{"compound": "CdSiP2", "space_group": "I-42d", "method": "PET-OMAD-S (machine-learned potential)", "second-order elastic constant C44 [GPa]": 49.70, "highest Γ-point phonon frequency of the simulation cell [cm⁻¹]": 472.0, "polycrystalline Poisson's ratio ν (Hill average)": 0.299, "longitudinal wave velocity of the polycrystalline aggregate [km s⁻¹]": 5.728, "aggregate shear-wave velocity VS [km s⁻¹]": 3.069, "Debye temperature from elastic wave velocities [K]": 370.4, "experiment": "Debye temperature = 282 K (chalcopyrite)"}
{"compound": "KIrS2", "space_group": "P-3m1", "method": "PET-MAD-S 1.6 (machine-learned potential)", "second-order elastic constant C44 [GPa]": 27.43, "polycrystalline Poisson's ratio ν (Hill average)": 0.286, "longitudinal wave velocity of the polycrystalline aggregate [km s⁻¹]": 4.359, "aggregate shear-wave velocity VS [km s⁻¹]": 2.388, "Debye temperature from elastic wave velocities [K]": 290.6}
{"compound": "Ca3GeO5", "space_group": "P-43m", "method": "HSE12", "second-order elastic constant C44 [GPa]": 45.97, "polycrystalline Poisson's ratio ν (Hill average)": 0.360, "longitudinal wave velocity of the polycrystalline aggregate [km s⁻¹]": 6.486, "aggregate shear-wave velocity VS [km s⁻¹]": 3.036, "Debye temperature from elastic wave velocities [K]": 419.2}
{"compound": "AlB4N5", "space_group": "R3m", "method": "PET-OMat-S+D3(BJ) (machine-learned potential)", "second-order elastic constant C44 [GPa]": 205.7, "polycrystalline Poisson's ratio ν (Hill average)": 0.180, "empirical Vickers hardness estimate [GPa]": 39.09, "longitudinal wave velocity of the polycrystalline aggregate [km s⁻¹]": 13.84, "aggregate shear-wave velocity VS [km s⁻¹]": 8.651, "Debye temperature from elastic wave velocities [K]": 1503}